Formula, Case, Theory, Remark, Minimum bond distance r_min(Ge–Ge) [Å], Ge-Ge bond length (max) [Å], Ge–C bond length to the adsorbate [Å]
bare Ge(100) in the p(2×2) buckled-dimer reconstruction, "surface Ge atom (bonded to 3 Ge, and to C of the adsorbate; 0.4 Å below the adsorbate-free surface's top heavy atom) beside the adsorbed product of the step AlMe2(OiPr) → AlMe(OiPr)* + Me*, coverage 0.78 per nm²", r2SCAN+rVV10, the product may have lower forms, 2.45, 2.51, 1.97